Computed values

* gaseous SiH3(nBu), name: butylsilane: ωB97M-V//ωB97X-D3(BJ) C 2p AO contribution to the ionized MO (vertical ionization) 66 %, H 1s AO contribution to the ionized MO (vertical ionization) 16 %, Si 3p AO contribution to the ionized MO (vertical ionization) 15 %, root-mean-square (RMS) radius of the orbital from which the electron is removed in vertical ionization 2.1 angstrom
* gaseous HCNH, name: iminomethyl radical: ωB97M-V//ωB97X-D3(BJ) C 2p AO contribution to the ionized MO (vertical ionization) 48 %, N 2p AO contribution to the ionized MO (vertical ionization) 27 %, C 2s AO contribution to the ionized MO (vertical ionization) 11 %, H 1s AO contribution to the ionized MO (vertical ionization) 6 %, proportion of the orbital losing an electron on vertical ionization that is not described by the free atoms' occupied shells 5 %, root-mean-square (RMS) radius of the orbital from which the electron is removed in vertical ionization 1.4 angstrom
* gaseous PtMe(cod), name: (1,5-cyclooctadiene)(methyl)platinum: ωB97M-V//ωB97X-D3(BJ) C 2p AO contribution to the ionized MO (vertical ionization) 35 %, Pt 5d AO contribution to the ionized MO (vertical ionization) 32 %, Pt 6s AO contribution to the ionized MO (vertical ionization) 24 %, proportion of the orbital losing an electron on vertical ionization that is not described by the free atoms' occupied shells 4 %, root-mean-square (RMS) radius of the orbital from which the electron is removed in vertical ionization 1.9 angstrom
* gaseous Sn(vinyl)4, name: tetravinyltin: ωB97M-V//ωB97X-D3(BJ) C 2p AO contribution to the ionized MO (vertical ionization) 75 %, H 1s AO contribution to the ionized MO (vertical ionization) 10 %, Sn 5p AO contribution to the ionized MO (vertical ionization) 9 %, root-mean-square (RMS) radius of the orbital from which the electron is removed in vertical ionization 2.5 angstrom
* gaseous InMe2(hfac), name: (hexafluoroacetylacetonato)dimethylindium: ωB97M-V//ωB97X-D3(BJ) C 2p AO contribution to the ionized MO (vertical ionization) 59 %, O 2p AO contribution to the ionized MO (vertical ionization) 35 %, root-mean-square (RMS) radius of the orbital from which the electron is removed in vertical ionization 2.2 angstrom
* gaseous 1,3,5-C6H3F3, name: 1,3,5-trifluorobenzene: ωB97M-V//ωB97X-D3(BJ) C 2p AO contribution to the ionized MO (vertical ionization) 85 %, F 2p AO contribution to the ionized MO (vertical ionization) 12 %, root-mean-square (RMS) radius of the orbital from which the electron is removed in vertical ionization 1.8 angstrom
* gaseous ZnEt(OSiH3), name: ethyl(siloxo)zinc: ωB97M-V//ωB97X-D3(BJ) C 2p AO contribution to the ionized MO (vertical ionization) 47 %, O 2p AO contribution to the ionized MO (vertical ionization) 20 %, H 1s AO contribution to the ionized MO (vertical ionization) 18 %, Zn 4s AO contribution to the ionized MO (vertical ionization) 8 %, root-mean-square (RMS) radius of the orbital from which the electron is removed in vertical ionization 2.5 angstrom
* gaseous IrCp(CO)(N2), name: carbonyl(cyclopentadienyl)(dinitrogen)iridium: ωB97M-V//ωB97X-D3(BJ) C 2p AO contribution to the ionized MO (vertical ionization) 45 %, Ir 5d AO contribution to the ionized MO (vertical ionization) 36 %, N 2p AO contribution to the ionized MO (vertical ionization) 9 %, O 2p AO contribution to the ionized MO (vertical ionization) 6 %, root-mean-square (RMS) radius of the orbital from which the electron is removed in vertical ionization 2.1 angstrom
* gaseous RhCp(CO)(PH3), name: carbonyl(cyclopentadienyl)(phosphine)rhodium: ωB97M-V//ωB97X-D3(BJ) C 2p AO contribution to the ionized MO (vertical ionization) 52 %, Rh 4d AO contribution to the ionized MO (vertical ionization) 35 %, O 2p AO contribution to the ionized MO (vertical ionization) 5 %, H 1s AO contribution to the ionized MO (vertical ionization) 4 %, root-mean-square (RMS) radius of the orbital from which the electron is removed in vertical ionization 2.0 angstrom
* gaseous CF3OCF=CF2, name: perfluoro(methyl vinyl ether): ωB97M-V//ωB97X-D3(BJ) C 2p AO contribution to the ionized MO (vertical ionization) 56 %, F 2p AO contribution to the ionized MO (vertical ionization) 29 %, O 2p AO contribution to the ionized MO (vertical ionization) 6 %, proportion of the orbital losing an electron on vertical ionization that is not described by the free atoms' occupied shells 8 %, root-mean-square (RMS) radius of the orbital from which the electron is removed in vertical ionization 1.5 angstrom
* gaseous Ga(iPr)3, name: triisopropylgallium: ωB97M-V//ωB97X-D3(BJ) C 2p AO contribution to the ionized MO (vertical ionization) 65 %, H 1s AO contribution to the ionized MO (vertical ionization) 16 %, Ga 4p AO contribution to the ionized MO (vertical ionization) 13 %, root-mean-square (RMS) radius of the orbital from which the electron is removed in vertical ionization 2.2 angstrom
* gaseous Ga(allyl)Me2, name: (allyl)dimethylgallium: ωB97M-V//ωB97X-D3(BJ) C 2p AO contribution to the ionized MO (vertical ionization) 84 %, Ga 4p AO contribution to the ionized MO (vertical ionization) 7 %, root-mean-square (RMS) radius of the orbital from which the electron is removed in vertical ionization 1.9 angstrom